Computed values

We ran HISS on an O3≡Ge• dangling bond near the GeO2/Ge(110) interface (2.0 Å into the amorphous GeO2 from interface 2, total charge 0, reaction: Ge• + H2 → Ge-H + H) (remark: one path at one site in one model; not checked against measurements) and found that its energy of the initial state relative to the neutral dangling bond alone and H2 in the gas is 0.01 eV, its energy of the transition state relative to the neutral dangling bond alone and H2 in the gas is 1.04 eV, its energy of the final state relative to the neutral dangling bond alone and H2 in the gas is 0.95 eV and its reaction energy from separated reactants to separated products is 0.93 eV.

When C_2O≡Si• near the interface of SiO2 on 3C-SiC(001) (0.8 Å into the 3C-SiC from interface 2, total charge 0, reaction: Si• + H2 → Si-H + H) is calculated with DFT-r2SCAN (remark: one path at one site in one model; the same calculation in HSE06 missed its lab check), the energy of the initial state relative to the neutral dangling bond alone and H2 in the gas is -0.02 eV, the energy of the transition state relative to the neutral dangling bond alone and H2 in the gas is 1.24 eV, the energy of the final state relative to the neutral dangling bond alone and H2 in the gas is 1.20 eV and the reaction energy from separated reactants to separated products is 1.28 eV.